Calculated properties

r2SCAN on r2SCAN+rVV10 geometries run on clean Ru(0001), C atom (in C2H6In; bonded to 3 H and In; one of 2 alike) of the adsorbed product of the step InMe3 → InMe2* + Me*, θ = 0.99 nm⁻² (remark: the product may have lower forms) finished: Bader charge of C (ground state) = -0.41 e, Bader charge of C (with the core hole, counting its charge) = -1.22 e, adsorbate's gain of Bader electrons with the core hole (which overstates the charge transfer) = 0.61
r2SCAN on r2SCAN+rVV10 geometries run on bare Ge(100), with buckled dimers (p(2×2)), C atom (bonded to H and 2 C; one of 3 alike) of intact adsorbed pyridine, coverage 0.78 per nm² (remark: less sure, as electrons probably drifted into a level that the hole pulls down) finished: Bader charge of C (with the core hole, counting its charge) = -1.23 e, adsorbate's gain of Bader electrons with the core hole (which overstates the charge transfer) = 0.44
r2SCAN on r2SCAN+rVV10 geometries run on bare Cu(111), C atom (in CH3S; bonded to 3 H and S; one of 2 alike) of reacted Me2S2 (split into 2 × CH3S (on Cu)), coverage 1.14 per nm² (remark: other products may be lower) finished: Bader charge of C (ground state) = -0.16 e, Bader charge of C (with the core hole, counting its charge) = -1.12 e, adsorbate's gain of Bader electrons with the core hole (which overstates the charge transfer) = 0.64
r2SCAN on r2SCAN+rVV10 geometries run on clean α-Al₂O₃(0001), C atom (bonded to 3 H and C; C-C 1.48 Å) of intact adsorbed acetone, θ = 0.73 nm⁻² finished: Bader charge of C (ground state) = -0.08 e, Bader charge of C (with the core hole, counting its charge) = -1.15 e, adsorbate's gain of Bader electrons with the core hole (which overstates the charge transfer) = 0.15
r2SCAN on r2SCAN+rVV10 geometries run on bare Ir(111), C atom (bonded to H, C and N, and to Ir of the surface; one of 2 alike) of intact adsorbed pyrrole, coverage 0.98 per nm² finished: Bader charge of C (ground state) = 0.17 e, Bader charge of C (with the core hole, counting its charge) = -0.79 e, adsorbate's gain of Bader electrons with the core hole (which overstates the charge transfer) = 0.86
r2SCAN on r2SCAN+rVV10 geometries run on bare (100)-oriented silicon surface with asymmetric dimers in a primitive (2×2) pattern, C atom (bonded to 2 C and N) of intact adsorbed aniline, θ = 0.85 nm⁻² (remark: less sure, as electrons probably drifted into a level that the hole pulls down) finished: Bader charge of C (with the core hole, counting its charge) = -0.86 e, adsorbate's gain of Bader electrons with the core hole (which overstates the charge transfer) = 0.41
r2SCAN on r2SCAN+rVV10 geometries run on clean W(110), C atom (bonded to H and 2 C, and to 2 W of the surface; C-C 1.44 to 1.45 Å, C-surface W 2.56 to 2.57 Å) of intact adsorbed PhSH, θ = 0.88 nm⁻² (remark: at best metastable, as a reacted form is lower) finished: Bader charge of C (ground state) = -0.17 e, Bader charge of C (with the core hole, counting its charge) = -1.24 e, adsorbate's gain of Bader electrons with the core hole (which overstates the charge transfer) = 0.84
r2SCAN on r2SCAN+rVV10 geometries run on OH-terminated amorphous SiO₂ (4.1 OH nm⁻²), C atom (in a molecule with no bond to the surface; bonded to 3 H and C) of intact adsorbed Si(nPr)(OMe)3, θ = 0.69 nm⁻² (remark: one small patch, and a learned potential made the glass; the surface is metastable, as it has a lower form) finished: Bader charge of C (ground state) = 0.01 e, Bader charge of C (with the core hole, counting its charge) = -1.13 e, adsorbate's gain of Bader electrons with the core hole (which overstates the charge transfer) = 0.06